[HSE06+D3] Cd4Se3S (Pmn21, no. 31): calculated minimum direct band gap = 1.78 eV, calculated Eg^SOC = 1.67 eV, mass per unit volume = 5.55 g/cm³, E_compound − E_competing phases = 3 meV per atom
[HSE06] LaAcO2(O2) (C2/m, no. 12): calculated minimum direct band gap = 5.33 eV
[HSE06] PS (P21/c, no. 14): calculated minimum direct band gap = 3.30 eV
[HSE06] SiCl2 (Cmcm): calculated minimum direct band gap = 2.90 eV
[HSE06] Ba5BiMo4O8F21 (P1, no. 1): calculated minimum direct band gap = 4.73 eV, calculated Eg^SOC = 4.69 eV
[HSEsol] CF-type CaAl2O4: calculated minimum direct band gap = 6.69 eV, mass per unit volume = 4.08 g/cm³, E_compound − E_competing phases = 30 meV per atom [experimental value: CaAl2O4 (P21/c): density = 2.98 g/cm³]
[HSE06] Nd2ReO5 (I4/m) (remark: 4f levels left out): calculated minimum direct band gap = 2.11 eV, calculated Eg^SOC = 1.96 eV
[HSE06] Ga7Se10 (C2): calculated minimum direct band gap = 2.01 eV, calculated Eg^SOC = 1.89 eV
[HSE06] Ba2SbF (R-3m): calculated minimum direct band gap = 1.67 eV, calculated Eg^SOC = 1.29 eV
[r2SCAN+rVV10] In2GaAlAs4 (I-4): calculated minimum direct band gap = 0.93 eV
[HSE06] Cs3Li2CuSeS2 (Pmma, no. 51): calculated minimum direct band gap = 2.98 eV, calculated Eg^SOC = 2.89 eV
[HSE06] intermetallic RbMgBi (P4/nmm, no. 129): calculated minimum direct band gap = 1.01 eV